Relaxed structures from a DFT study of a neutral S atom on C's site in H-covered diamond(001)-2×1

They can include metastable forms and reference structures, such as a clean host or a free molecule. Learned potentials proposed many of the starting structures, and made any amorphous part.

A slab (C223H32S), relaxed in r2SCAN+rVV10 with the first 48 atoms held:
256
Lattice="10.0618 0 0 0 10.0618 0 0 0 25" pbc="T T F"
H 1.184 0 6
H 3.847 0 6
H 6.215 0 6
H 8.878 0 6
H 1.184 2.515 6
H 3.847 2.515 6
H 6.215 2.515 6
H 8.878 2.515 6
H 1.184 5.031 6
H 3.847 5.031 6
H 6.215 5.031 6
H 8.878 5.031 6
H 1.184 7.546 6
H 3.847 7.546 6
H 6.215 7.546 6
H 8.878 7.546 6
C 0.8 0 7.01
C 4.231 0 7.01
C 5.831 0 7.01
C 9.262 0 7.01
C 0.8 2.515 7.01
C 4.231 2.515 7.01
C 5.831 2.515 7.01
C 9.262 2.515 7.01
C 0.8 5.031 7.01
C 4.231 5.031 7.01
C 5.831 5.031 7.01
C 9.262 5.031 7.01
C 0.8 7.546 7.01
C 4.231 7.546 7.01
C 5.831 7.546 7.01
C 9.262 7.546 7.01
C 1.258 1.258 7.785
C 3.773 1.258 7.785
C 6.289 1.258 7.785
C 8.804 1.258 7.785
C 1.258 3.773 7.785
C 3.773 3.773 7.785
C 6.289 3.773 7.785
C 8.804 3.773 7.785
C 1.258 6.289 7.785
C 3.773 6.289 7.785
C 6.289 6.289 7.785
C 8.804 6.289 7.785
C 1.258 8.804 7.785
C 3.773 8.804 7.785
C 6.289 8.804 7.785
C 8.804 8.804 7.785
C 2.516 1.257 8.624
C 7.546 1.257 8.623
C 2.516 3.773 8.624
C 7.546 3.773 8.623
C 2.516 6.289 8.624
C 7.545 6.29 8.622
C 2.516 8.805 8.624
C 7.545 8.805 8.622
C 0.001 1.257 8.782
C 5.031 1.256 8.783
C 0 3.773 8.781
C 5.031 3.772 8.782
C 0 6.29 8.781
C 5.031 6.289 8.782
C 0.001 8.805 8.781
C 5.031 8.804 8.782
C 2.517 -0.001 9.549
C 2.516 2.514 9.547
C 7.546 2.513 9.546
C 2.516 5.031 9.545
C 7.544 5.031 9.544
C 2.517 7.549 9.547
C 7.544 7.551 9.544
C 7.547 10.06 9.546
C 0.002 0 9.635
C 0 2.514 9.633
C 5.032 2.513 9.634
C 5.031 5.03 9.634
C 10.06 5.032 9.631
C -0.001 7.55 9.632
C 5.031 7.547 9.634
C 5.032 10.06 9.635
C 1.273 0 10.484
C 8.793 0 10.481
C 1.271 2.515 10.481
C 3.763 2.512 10.483
C 6.301 2.51 10.483
C 8.791 2.514 10.479
C 1.269 5.034 10.477
C 3.763 5.03 10.481
C 6.299 5.028 10.482
C 8.787 5.035 10.474
C 3.764 7.548 10.483
C 6.299 7.546 10.483
C 1.271 7.551 10.479
C 8.787 7.554 10.474
C 3.764 10.06 10.485
C 6.302 10.058 10.483
C 6.306 1.249 11.373
C 1.274 1.256 11.373
C 3.764 1.253 11.375
C 8.792 1.254 11.37
C 1.269 3.775 11.364
C 3.761 3.77 11.37
C 6.301 3.767 11.372
C 8.786 3.774 11.362
C 1.268 6.296 11.362
C 3.762 6.29 11.369
C 6.299 6.287 11.371
C 8.78 6.302 11.354
C 1.276 8.807 11.377
C 3.764 8.803 11.378
C 6.303 8.801 11.377
C 8.793 8.808 11.373
C 10.051 3.784 12.238
C 10.041 6.312 12.227
C 5.039 1.244 12.262
C 0.001 1.258 12.255
C 2.521 1.256 12.27
C 7.551 1.251 12.267
C 2.516 3.774 12.258
C 5.031 3.761 12.261
C 7.545 3.768 12.264
C 2.519 6.294 12.256
C 5.03 6.282 12.261
C 7.541 6.289 12.26
C 0.007 8.812 12.265
C 2.522 8.806 12.275
C 5.034 8.797 12.27
C 7.55 8.802 12.269
C 2.518 2.516 13.148
C 10.055 2.515 13.135
C 2.506 5.039 13.129
C 7.538 5.027 13.145
C 10.027 5.074 13.095
C 0.014 0.008 13.166
C 2.528 0.002 13.168
C 5.042 2.49 13.152
C 7.551 2.506 13.152
C 5.029 5.019 13.154
C 2.521 7.545 13.156
C 5.033 7.534 13.164
C 7.549 7.541 13.151
C 0.001 7.555 13.15
C 5.039 10.051 13.169
C 7.557 10.057 13.157
C 1.254 2.541 14.011
C 3.779 2.477 14.043
C 8.797 2.511 14.041
C 3.755 5.014 14.044
C 6.298 5.014 14.047
C 8.78 5.038 14.025
C 1.213 5.098 13.951
C 6.306 7.531 14.048
C 8.797 7.545 14.041
C 1.278 7.558 14.048
C 1.296 0.016 14.068
C 6.31 2.495 14.05
C 3.763 7.529 14.058
C 3.771 10.048 14.071
C 6.315 10.048 14.053
C 8.808 10.061 14.05
C 1.138 3.897 14.745
C 6.323 1.238 14.948
C 8.819 1.256 14.942
C 3.822 3.722 14.897
C 6.309 3.747 14.945
C 8.78 3.773 14.926
C 1.26 6.298 14.922
C 6.304 6.266 14.938
C 8.792 6.283 14.927
C 6.315 8.785 14.939
C 8.808 8.797 14.934
C 3.786 1.234 14.984
C 1.308 1.29 14.98
C 3.76 6.258 14.951
C 1.289 8.809 14.951
C 3.773 8.782 14.957
C 10.048 3.794 15.742
C 5.065 1.225 15.812
C 0.039 1.262 15.793
C 5.047 3.726 15.807
C 0.001 6.287 15.772
C 5.036 6.254 15.786
C 0.017 8.8 15.781
C 5.051 8.775 15.79
C 7.578 1.241 15.88
S 2.394 3.592 15.911
C 7.556 3.757 15.874
C 2.514 6.265 15.897
C 7.555 6.27 15.873
C 2.537 8.777 15.916
C 7.567 8.784 15.872
C 2.571 1.207 15.994
C 0.077 2.517 16.635
C 0.004 5.028 16.627
C 5.038 4.989 16.646
C 0.007 7.537 16.628
C 5.048 7.51 16.635
C 0.028 10.054 16.64
C 5.076 2.46 16.692
C 5.072 10.023 16.659
C 7.591 2.498 16.802
C 7.559 5.011 16.799
C 2.526 7.518 16.831
C 7.562 7.522 16.797
C 7.581 10.03 16.796
C 2.499 5.054 16.911
C 2.556 10.009 16.875
C 2.66 2.302 17.181
C 6.276 2.475 17.642
C 8.936 2.504 17.609
C 6.228 4.997 17.618
C 8.898 5.015 17.616
C 1.167 7.523 17.633
C 3.892 7.504 17.639
C 6.23 7.505 17.612
C 8.895 7.531 17.612
C 6.268 10.01 17.621
C 8.909 10.043 17.611
C 1.154 5.021 17.668
C 3.892 4.98 17.672
C 1.18 10.03 17.66
C 3.938 10.008 17.691
C 3.974 2.408 17.811
C 1.223 2.454 17.762
C 9.239 1.236 18.429
C 9.255 3.755 18.436
C 5.881 6.252 18.429
C 9.235 6.277 18.429
C 5.905 8.748 18.434
C 0.807 8.773 18.446
C 9.248 8.785 18.428
C 0.781 1.206 18.505
C 5.981 1.187 18.463
C 4.309 3.725 18.524
C 5.923 3.743 18.454
C 0.812 3.758 18.495
C 0.785 6.28 18.457
C 4.259 6.251 18.455
C 4.283 8.743 18.461
C 4.399 1.161 18.565
H 6.489 1.174 19.432
H 8.766 1.249 19.415
H 6.393 3.771 19.441
H 8.794 3.75 19.429
H 6.324 6.253 19.429
H 8.786 6.279 19.428
H 6.353 8.735 19.433
H 8.806 8.789 19.429
H 1.163 1.154 19.529
H 1.202 3.816 19.517
H 3.922 3.776 19.546
H 1.205 6.291 19.468
H 3.844 6.267 19.467
H 3.87 8.735 19.475
H 1.227 8.761 19.457
H 4.007 1.124 19.586

A slab (C223H32S), relaxed in r2SCAN+rVV10 with the first 48 atoms held:
256
Lattice="10.0618 0 0 0 10.0618 0 0 0 25" pbc="T T F"
H 1.184 0 6
H 3.847 0 6
H 6.215 0 6
H 8.878 0 6
H 1.184 2.515 6
H 3.847 2.515 6
H 6.215 2.515 6
H 8.878 2.515 6
H 1.184 5.031 6
H 3.847 5.031 6
H 6.215 5.031 6
H 8.878 5.031 6
H 1.184 7.546 6
H 3.847 7.546 6
H 6.215 7.546 6
H 8.878 7.546 6
C 0.8 0 7.01
C 4.231 0 7.01
C 5.831 0 7.01
C 9.262 0 7.01
C 0.8 2.515 7.01
C 4.231 2.515 7.01
C 5.831 2.515 7.01
C 9.262 2.515 7.01
C 0.8 5.031 7.01
C 4.231 5.031 7.01
C 5.831 5.031 7.01
C 9.262 5.031 7.01
C 0.8 7.546 7.01
C 4.231 7.546 7.01
C 5.831 7.546 7.01
C 9.262 7.546 7.01
C 1.258 1.258 7.785
C 3.773 1.258 7.785
C 6.289 1.258 7.785
C 8.804 1.258 7.785
C 1.258 3.773 7.785
C 3.773 3.773 7.785
C 6.289 3.773 7.785
C 8.804 3.773 7.785
C 1.258 6.289 7.785
C 3.773 6.289 7.785
C 6.289 6.289 7.785
C 8.804 6.289 7.785
C 1.258 8.804 7.785
C 3.773 8.804 7.785
C 6.289 8.804 7.785
C 8.804 8.804 7.785
C 2.515 1.257 8.624
C 7.546 1.257 8.623
C 2.515 3.773 8.624
C 7.546 3.773 8.623
C 2.515 6.289 8.624
C 7.546 6.29 8.622
C 2.515 8.805 8.624
C 7.546 8.805 8.622
C 0 1.257 8.782
C 5.031 1.257 8.782
C 0 3.773 8.782
C 5.031 3.773 8.782
C 0 6.289 8.782
C 5.031 6.289 8.782
C 0 8.805 8.782
C 5.031 8.805 8.782
C 2.515 -0.001 9.549
C 2.515 2.514 9.547
C 7.546 2.513 9.546
C 2.515 5.031 9.545
C 7.546 5.031 9.544
C 2.515 7.549 9.547
C 7.546 7.551 9.544
C 7.546 10.06 9.546
C 0 -0.001 9.635
C 5.03 -0.001 9.635
C 0 2.514 9.634
C 5.031 2.514 9.634
C -0.001 5.031 9.632
C 5.031 5.031 9.632
C 0 7.549 9.633
C 5.031 7.549 9.633
C 1.27 -0.001 10.485
C 3.761 -0.001 10.485
C 1.269 2.513 10.482
C 3.762 2.513 10.482
C 6.301 2.512 10.48
C 8.791 2.512 10.48
C 1.269 5.032 10.479
C 3.762 5.032 10.479
C 6.302 5.032 10.478
C 8.79 5.032 10.477
C 1.27 7.549 10.482
C 3.761 7.549 10.482
C 6.302 7.55 10.478
C 8.79 7.55 10.478
C 6.301 10.059 10.482
C 8.792 10.06 10.482
C 1.271 1.255 11.375
C 3.76 1.255 11.375
C 6.303 1.251 11.371
C 8.79 1.251 11.371
C 1.269 3.772 11.367
C 3.762 3.772 11.367
C 6.304 3.771 11.366
C 8.789 3.771 11.366
C 1.269 6.293 11.366
C 3.762 6.293 11.366
C 6.306 6.295 11.362
C 8.787 6.295 11.362
C 1.272 8.805 11.378
C 3.759 8.805 11.378
C 6.301 8.805 11.375
C 8.792 8.805 11.375
C 5.037 3.772 12.248
C 10.056 3.773 12.248
C 5.041 6.298 12.243
C 10.052 6.298 12.243
C 2.516 1.256 12.272
C 5.035 1.25 12.258
C 7.546 1.251 12.266
C 10.058 1.25 12.258
C 2.515 3.773 12.259
C 7.546 3.768 12.263
C 2.515 6.294 12.258
C 7.546 6.289 12.259
C 0.003 8.805 12.268
C 2.516 8.807 12.276
C 5.028 8.805 12.268
C 7.546 8.802 12.268
C 5.042 2.502 13.141
C 10.051 2.502 13.141
C 2.515 5.038 13.13
C 5.049 5.048 13.122
C 7.546 5.027 13.144
C 10.043 5.048 13.122
C 7.546 7.541 13.15
C 0.004 0 13.169
C 2.516 0.003 13.171
C 5.028 0 13.169
C 2.515 2.515 13.151
C 7.546 2.506 13.15
C -0.001 7.545 13.157
C 2.516 7.546 13.157
C 5.032 7.545 13.157
C 7.546 10.056 13.155
C 1.25 2.505 14.029
C 3.781 2.504 14.03
C 6.304 2.502 14.044
C 8.789 2.502 14.044
C 6.306 5.026 14.035
C 8.787 5.027 14.035
C 1.237 5.061 13.996
C 3.793 5.06 13.997
C 6.301 7.538 14.043
C 8.792 7.538 14.043
C 1.279 0.004 14.074
C 3.752 0.004 14.074
C 1.272 7.546 14.053
C 3.759 7.546 14.053
C 6.3 10.054 14.05
C 8.793 10.054 14.05
C 1.157 3.817 14.818
C 3.873 3.815 14.82
C 6.3 1.246 14.944
C 8.793 1.246 14.943
C 6.313 3.76 14.933
C 8.78 3.76 14.933
C 1.263 6.282 14.936
C 3.767 6.282 14.936
C 6.303 6.275 14.931
C 8.79 6.275 14.931
C 6.301 8.79 14.935
C 8.792 8.79 14.935
C 1.277 1.265 14.99
C 3.755 1.265 14.99
C 1.274 8.798 14.957
C 3.757 8.797 14.957
C -0.001 1.244 15.803
C 5.032 1.244 15.803
S 2.514 3.631 15.84
C 5.053 3.759 15.779
C 10.04 3.76 15.778
C 5.034 6.271 15.778
C 10.058 6.271 15.778
C 5.034 8.788 15.785
C 10.059 8.788 15.785
C 7.547 1.24 15.878
C 7.546 3.757 15.872
C 2.515 6.275 15.896
C 7.546 6.269 15.872
C 2.516 8.777 15.919
C 7.547 8.782 15.869
C 2.516 1.212 16.02
C 5.035 5.009 16.635
C 10.058 5.009 16.635
C 5.037 7.523 16.631
C 10.056 7.524 16.631
C 5.042 10.037 16.65
C 10.052 10.037 16.65
C 0.011 2.488 16.661
C 5.021 2.488 16.661
C 7.547 2.499 16.799
C 7.546 5.01 16.799
C 2.516 7.523 16.83
C 7.547 7.52 16.795
C 7.547 10.026 16.79
C 2.515 5.065 16.899
C 2.516 10.008 16.887
C 2.517 2.193 17.291
C 6.218 2.49 17.622
C 8.876 2.49 17.621
C 6.211 5.004 17.618
C 8.882 5.004 17.618
C 1.152 7.515 17.635
C 3.88 7.515 17.635
C 6.215 7.516 17.61
C 8.878 7.516 17.61
C 6.233 10.023 17.611
C 8.861 10.024 17.611
C 1.147 4.997 17.663
C 3.884 4.997 17.663
C 1.127 10.018 17.68
C 3.904 10.018 17.68
C 1.152 2.429 17.79
C 3.881 2.429 17.791
C 5.934 1.208 18.442
C 9.16 1.208 18.441
C 5.878 3.747 18.444
C 9.216 3.747 18.444
C 0.782 6.263 18.449
C 4.249 6.263 18.449
C 5.868 6.262 18.427
C 9.225 6.262 18.427
C 5.881 8.764 18.429
C 9.212 8.764 18.429
C 0.678 1.184 18.536
C 4.354 1.184 18.536
C 0.772 3.74 18.505
C 4.26 3.74 18.505
C 0.771 8.757 18.454
C 4.26 8.757 18.455
H 6.436 1.21 19.413
H 8.659 1.211 19.413
H 6.344 3.759 19.435
H 8.75 3.759 19.435
H 6.309 6.264 19.429
H 8.783 6.265 19.429
H 6.329 8.759 19.428
H 8.764 8.76 19.428
H 1.163 3.803 19.527
H 3.869 3.802 19.527
H 1.202 6.272 19.46
H 3.829 6.272 19.46
H 1.187 8.747 19.468
H 3.845 8.747 19.468
H 1.074 1.152 19.555
H 3.958 1.152 19.556

A slab (C223H32S), relaxed in r2SCAN+rVV10 with the first 48 atoms held:
256
Lattice="10.0618 0 0 0 10.0618 0 0 0 25" pbc="T T F"
H 1.184 0 6
H 3.847 0 6
H 6.215 0 6
H 8.878 0 6
H 1.184 2.515 6
H 3.847 2.515 6
H 6.215 2.515 6
H 8.878 2.515 6
H 1.184 5.031 6
H 3.847 5.031 6
H 6.215 5.031 6
H 8.878 5.031 6
H 1.184 7.546 6
H 3.847 7.546 6
H 6.215 7.546 6
H 8.878 7.546 6
C 0.8 0 7.01
C 4.231 0 7.01
C 5.831 0 7.01
C 9.262 0 7.01
C 0.8 2.515 7.01
C 4.231 2.515 7.01
C 5.831 2.515 7.01
C 9.262 2.515 7.01
C 0.8 5.031 7.01
C 4.231 5.031 7.01
C 5.831 5.031 7.01
C 9.262 5.031 7.01
C 0.8 7.546 7.01
C 4.231 7.546 7.01
C 5.831 7.546 7.01
C 9.262 7.546 7.01
C 1.258 1.258 7.785
C 3.773 1.258 7.785
C 6.289 1.258 7.785
C 8.804 1.258 7.785
C 1.258 3.773 7.785
C 3.773 3.773 7.785
C 6.289 3.773 7.785
C 8.804 3.773 7.785
C 1.258 6.289 7.785
C 3.773 6.289 7.785
C 6.289 6.289 7.785
C 8.804 6.289 7.785
C 1.258 8.804 7.785
C 3.773 8.804 7.785
C 6.289 8.804 7.785
C 8.804 8.804 7.785
C 2.516 1.258 8.623
C 7.546 1.258 8.623
C 2.516 3.773 8.624
C 7.546 3.773 8.624
C 2.516 6.288 8.623
C 7.546 6.288 8.623
C 2.516 8.804 8.623
C 7.546 8.804 8.623
C 0 1.258 8.781
C 5.031 1.258 8.782
C 0 3.773 8.781
C 5.031 3.773 8.782
C 0 6.288 8.781
C 5.031 6.288 8.782
C 0 8.804 8.78
C 5.031 8.804 8.782
C 2.516 0.001 9.546
C 7.546 0.001 9.546
C 2.516 2.516 9.547
C 7.546 2.516 9.547
C 2.516 5.031 9.547
C 7.546 5.031 9.547
C 2.516 7.546 9.546
C 7.546 7.546 9.546
C 0 0 9.631
C 5.031 0 9.633
C 0 2.516 9.633
C 5.031 2.516 9.635
C 0 5.03 9.633
C 5.031 5.031 9.635
C 0 7.546 9.631
C 5.031 7.546 9.633
C 1.268 0 10.478
C 3.762 0 10.481
C 6.3 0 10.481
C 8.793 0 10.478
C 1.269 2.516 10.481
C 3.762 2.516 10.483
C 6.3 2.516 10.483
C 8.793 2.516 10.481
C 1.269 5.031 10.481
C 3.762 5.031 10.483
C 6.3 5.031 10.483
C 8.793 5.031 10.481
C 1.268 7.546 10.478
C 3.762 7.546 10.481
C 6.3 7.546 10.481
C 8.793 7.546 10.478
C 1.269 1.257 11.368
C 3.76 1.258 11.372
C 6.302 1.258 11.372
C 8.793 1.257 11.368
C 1.27 3.773 11.371
C 3.76 3.773 11.375
C 6.302 3.773 11.375
C 8.792 3.773 11.371
C 1.269 6.29 11.368
C 3.76 6.288 11.372
C 6.302 6.288 11.372
C 8.793 6.29 11.368
C 1.269 8.804 11.366
C 3.76 8.804 11.368
C 6.302 8.804 11.368
C 8.793 8.804 11.366
C 0 1.256 12.257
C 2.512 1.254 12.26
C 5.031 1.257 12.263
C 7.55 1.254 12.26
C 0 3.773 12.26
C 2.514 3.773 12.265
C 5.031 3.773 12.266
C 7.548 3.773 12.265
C 0 6.29 12.257
C 2.512 6.292 12.26
C 5.031 6.289 12.263
C 7.55 6.292 12.26
C 0 8.804 12.254
C 2.512 8.804 12.257
C 5.031 8.804 12.255
C 7.55 8.804 12.257
C 2.507 2.508 13.145
C 7.555 2.508 13.145
C 2.507 5.038 13.145
C 7.555 5.038 13.145
C 2.511 7.551 13.142
C 7.551 7.551 13.142
C 2.511 10.057 13.142
C 7.551 10.057 13.142
C 0 2.513 13.153
C 5.031 2.518 13.164
C 0 5.033 13.153
C 5.031 5.028 13.165
C 0 7.548 13.151
C 5.031 7.55 13.152
C 0 10.06 13.151
C 5.031 10.058 13.152
C 1.267 2.512 14.043
C 3.746 2.499 14.043
C 6.316 2.499 14.043
C 8.795 2.512 14.043
C 1.267 5.035 14.043
C 3.746 5.047 14.043
C 6.316 5.047 14.043
C 8.795 5.035 14.043
C 1.269 7.549 14.038
C 8.792 7.549 14.038
C 3.751 7.556 14.033
C 6.311 7.556 14.033
C 1.269 10.059 14.038
C 3.751 10.052 14.032
C 6.311 10.052 14.032
C 8.792 10.059 14.038
C 3.75 1.228 14.93
C 6.312 1.228 14.93
C 1.268 1.251 14.93
C 8.794 1.251 14.93
C 1.252 3.773 14.935
C 3.647 3.773 14.91
C 6.415 3.773 14.91
C 8.81 3.773 14.935
C 1.268 6.295 14.93
C 3.75 6.318 14.93
C 6.312 6.318 14.93
C 8.794 6.295 14.93
C 1.269 8.804 14.93
C 3.755 8.804 14.929
C 6.307 8.804 14.929
C 8.793 8.804 14.93
C 5.031 1.147 15.758
C 0 1.253 15.77
C 0 3.773 15.773
C 0 6.293 15.77
C 5.031 6.4 15.758
C 0 8.804 15.77
C 5.031 8.804 15.769
C 2.508 1.243 15.877
C 7.554 1.243 15.877
C 2.474 3.773 15.889
S 5.031 3.773 15.9
C 7.587 3.773 15.889
C 2.508 6.303 15.877
C 7.554 6.303 15.877
C 2.512 8.804 15.878
C 7.55 8.804 15.878
C 0 2.511 16.622
C 0 5.035 16.622
C 0 7.549 16.623
C 5.031 7.599 16.623
C 5.031 10.01 16.623
C 0 10.059 16.623
C 5.031 2.268 16.652
C 5.031 5.278 16.652
C 2.507 2.494 16.806
C 7.555 2.494 16.806
C 2.507 5.052 16.806
C 7.555 5.052 16.806
C 2.512 7.555 16.81
C 7.55 7.555 16.81
C 2.512 10.054 16.81
C 7.55 10.054 16.81
C 1.164 2.509 17.616
C 3.856 2.459 17.62
C 6.206 2.459 17.62
C 8.897 2.509 17.616
C 1.164 5.037 17.616
C 8.897 5.037 17.616
C 3.856 5.088 17.62
C 6.206 5.088 17.62
C 1.166 7.549 17.617
C 8.896 7.549 17.617
C 3.862 7.566 17.621
C 6.2 7.565 17.621
C 3.862 10.043 17.621
C 6.2 10.043 17.621
C 1.166 10.059 17.617
C 8.896 10.059 17.617
C 0.81 1.254 18.429
C 9.252 1.254 18.429
C 0.812 3.773 18.424
C 4.241 3.773 18.351
C 5.821 3.773 18.351
C 9.25 3.773 18.424
C 0.81 6.292 18.429
C 9.252 6.292 18.429
C 0.81 8.804 18.429
C 4.216 8.804 18.437
C 5.846 8.804 18.437
C 9.252 8.804 18.429
C 4.215 1.221 18.456
C 5.846 1.221 18.456
C 4.215 6.325 18.456
C 5.846 6.325 18.456
H 1.239 1.256 19.435
H 8.822 1.256 19.435
H 1.24 3.773 19.431
H 3.829 3.773 19.374
H 6.233 3.773 19.374
H 8.822 3.773 19.431
H 1.239 6.29 19.435
H 8.822 6.29 19.435
H 1.24 8.804 19.435
H 3.788 8.804 19.444
H 6.274 8.804 19.445
H 8.822 8.804 19.435
H 3.785 1.211 19.463
H 6.276 1.211 19.463
H 3.785 6.335 19.463
H 6.276 6.335 19.463

A slab (C223H32S), relaxed in r2SCAN+rVV10 with the first 48 atoms held:
256
Lattice="10.0618 0 0 0 10.0618 0 0 0 25" pbc="T T F"
H 1.184 0 6
H 3.847 0 6
H 6.215 0 6
H 8.878 0 6
H 1.184 2.515 6
H 3.847 2.515 6
H 6.215 2.515 6
H 8.878 2.515 6
H 1.184 5.031 6
H 3.847 5.031 6
H 6.215 5.031 6
H 8.878 5.031 6
H 1.184 7.546 6
H 3.847 7.546 6
H 6.215 7.546 6
H 8.878 7.546 6
C 0.8 0 7.01
C 4.231 0 7.01
C 5.831 0 7.01
C 9.262 0 7.01
C 0.8 2.515 7.01
C 4.231 2.515 7.01
C 5.831 2.515 7.01
C 9.262 2.515 7.01
C 0.8 5.031 7.01
C 4.231 5.031 7.01
C 5.831 5.031 7.01
C 9.262 5.031 7.01
C 0.8 7.546 7.01
C 4.231 7.546 7.01
C 5.831 7.546 7.01
C 9.262 7.546 7.01
C 1.258 1.258 7.785
C 3.773 1.258 7.785
C 6.289 1.258 7.785
C 8.804 1.258 7.785
C 1.258 3.773 7.785
C 3.773 3.773 7.785
C 6.289 3.773 7.785
C 8.804 3.773 7.785
C 1.258 6.289 7.785
C 3.773 6.289 7.785
C 6.289 6.289 7.785
C 8.804 6.289 7.785
C 1.258 8.804 7.785
C 3.773 8.804 7.785
C 6.289 8.804 7.785
C 8.804 8.804 7.785
C 2.514 1.258 8.624
C 7.55 1.254 8.619
C 2.514 3.775 8.624
C 7.548 3.774 8.622
C 2.514 6.291 8.626
C 7.547 6.289 8.624
C 2.514 8.804 8.625
C 7.55 8.799 8.619
C 0 1.26 8.783
C 5.031 1.255 8.779
C 5.03 3.773 8.781
C 10.06 3.777 8.783
C 5.028 6.289 8.783
C 10.059 6.293 8.783
C 0 8.805 8.784
C 5.029 8.801 8.781
C 2.514 2.518 9.546
C 7.551 2.514 9.54
C 2.511 5.036 9.55
C 7.546 5.035 9.546
C 7.556 10.048 9.533
C 2.514 10.06 9.546
C 0.002 0.001 9.636
C -0.001 2.52 9.635
C 5.034 2.513 9.628
C 5.028 5.033 9.635
C 10.056 5.039 9.635
C 2.511 7.548 9.553
C 5.026 7.545 9.639
C 7.544 7.543 9.55
C 10.058 7.55 9.639
C 5.035 10.055 9.627
C 1.268 0.005 10.486
C 1.267 2.527 10.484
C 3.761 2.514 10.475
C 6.313 2.505 10.463
C 8.794 2.52 10.485
C 1.259 5.046 10.483
C 3.757 5.033 10.485
C 6.301 5.032 10.478
C 8.788 5.038 10.487
C 3.755 7.546 10.491
C 6.294 7.539 10.489
C 8.788 7.549 10.489
C 1.264 7.554 10.492
C 6.322 10.038 10.453
C 3.759 10.055 10.475
C 8.797 10.061 10.482
C 6.338 1.215 11.317
C 3.77 1.249 11.351
C 1.27 1.268 11.373
C 8.799 1.26 11.373
C 1.255 3.799 11.367
C 3.758 3.772 11.365
C 6.312 3.774 11.352
C 8.787 3.782 11.378
C 1.258 6.301 11.385
C 3.748 6.288 11.387
C 6.289 6.282 11.384
C 8.78 6.295 11.383
C 1.266 8.816 11.383
C 3.755 8.805 11.38
C 6.302 8.795 11.372
C 8.789 8.808 11.38
C 5.089 1.191 12.172
C 5.051 3.751 12.223
C 0.002 1.271 12.271
C 2.517 1.27 12.262
C 7.558 1.25 12.255
C 2.493 3.812 12.255
C 7.542 3.778 12.268
C 10.052 3.793 12.271
C 2.499 6.306 12.285
C 5.009 6.275 12.281
C 7.53 6.292 12.278
C 10.047 6.303 12.276
C 2.509 8.82 12.279
C 5.026 8.792 12.266
C 7.541 8.805 12.272
C 10.056 8.817 12.274
C 5.176 2.399 12.967
C 7.56 2.516 13.148
C 2.443 2.564 13.101
C 5.041 10.05 13.147
C 2.511 0.026 13.168
C 7.545 0.004 13.155
C 10.057 0.018 13.171
C 10.052 2.539 13.172
C 4.999 5.002 13.193
C 7.522 5.036 13.164
C 2.484 5.06 13.183
C 10.039 5.051 13.176
C 5.014 7.543 13.174
C 2.5 7.568 13.172
C 7.531 7.552 13.164
C 10.047 7.564 13.174
C 6.318 2.498 14.018
C 1.265 0.027 14.065
C 3.759 0.015 14.057
C 6.297 0.003 14.05
C 8.781 0.016 14.057
C 8.783 2.532 14.056
C 1.253 2.554 14.075
S 3.865 2.661 14.063
C 6.266 5.032 14.062
C 8.761 5.048 14.062
C 1.239 5.063 14.078
C 3.701 5.085 14.115
C 1.253 7.572 14.069
C 3.738 7.573 14.072
C 6.282 7.553 14.061
C 8.771 7.563 14.061
C 6.294 1.264 14.94
C 8.778 1.279 14.948
C 6.236 3.781 14.938
C 6.286 8.817 14.949
C 3.77 1.223 15.023
C 1.263 1.291 14.958
C 1.225 3.823 14.987
C 8.752 3.795 14.954
C 1.24 6.323 14.972
C 3.722 6.339 14.981
C 6.27 6.3 14.957
C 8.761 6.309 14.955
C 1.255 8.834 14.959
C 3.746 8.829 14.96
C 8.773 8.825 14.95
C 3.599 3.956 15.173
C 5.036 1.274 15.822
C 10.045 1.289 15.796
C 4.973 3.828 15.85
C 10.014 3.808 15.808
C 5 6.32 15.811
C 10.027 6.319 15.804
C 5.017 8.829 15.8
C 10.04 8.833 15.795
C 2.493 1.297 15.929
C 7.527 1.278 15.893
C 7.497 3.789 15.895
C 2.471 6.338 15.942
C 7.512 6.309 15.899
C 2.493 8.84 15.914
C 7.524 8.826 15.895
C 2.417 3.872 16.025
C 10.039 0.032 16.646
C 5.027 0.02 16.666
C 4.996 2.55 16.673
C 10.028 2.548 16.656
C 4.997 5.078 16.69
C 10.016 5.069 16.668
C 5.007 7.577 16.658
C 10.028 7.579 16.653
C 7.525 0.024 16.823
C 7.511 2.54 16.824
C 7.503 5.057 16.828
C 7.516 7.575 16.824
C 2.492 0.035 16.85
C 2.473 2.564 16.885
C 2.436 5.105 16.927
C 2.481 7.589 16.855
C 8.864 0.031 17.63
C 8.852 2.544 17.637
C 8.841 5.065 17.644
C 6.177 7.578 17.645
C 8.851 7.583 17.635
C 1.134 0.035 17.652
C 3.848 0.031 17.653
C 6.187 0.025 17.652
C 3.832 2.55 17.677
C 6.172 2.547 17.65
C 1.121 2.55 17.67
C 1.101 5.089 17.699
C 3.824 5.081 17.698
C 6.17 5.07 17.661
C 1.122 7.586 17.661
C 3.84 7.584 17.658
C 9.204 1.286 18.448
C 9.207 8.842 18.446
C 0.763 1.289 18.466
C 4.202 1.285 18.471
C 5.826 1.287 18.462
C 0.747 3.811 18.484
C 4.197 3.809 18.49
C 5.822 3.807 18.47
C 9.191 3.804 18.456
C 0.732 6.34 18.49
C 4.201 6.338 18.488
C 5.828 6.33 18.471
C 9.181 6.332 18.458
C 0.766 8.843 18.461
C 4.203 8.839 18.464
C 5.83 8.833 18.462
H 8.764 1.278 19.449
H 8.768 8.848 19.449
H 1.182 1.282 19.477
H 3.78 1.268 19.481
H 6.258 1.29 19.467
H 1.159 3.801 19.497
H 3.783 3.797 19.503
H 6.26 3.802 19.472
H 8.745 3.797 19.455
H 6.265 6.34 19.474
H 8.728 6.341 19.454
H 1.148 6.35 19.503
H 3.785 6.364 19.5
H 1.187 8.843 19.471
H 3.776 8.842 19.472
H 6.259 8.825 19.469
